When the (103) surface of Ni2O(PO4) (I41/amd) (ending in O over O) is calculated with r²SCAN, the work function is 7.91 eV.
We ran r²SCAN on the (10-10) surface of BaSrPd2P2 (P-3m1) (ending in P (out of PdP) over Pd (out of PdP) and BaSr) and found that its work function is 4.53 eV.
We ran r²SCAN on Si2BP(001) surface (I-42d, #122) (half a layer of BP termination above 2 Si) and found that its work function is 4.98 eV.
We ran r²SCAN on the (001) surface of Mg2In3Sn3 (Pmmm) (ending in half a plane of Sn over MgIn) and found that its work function is 4.24 eV.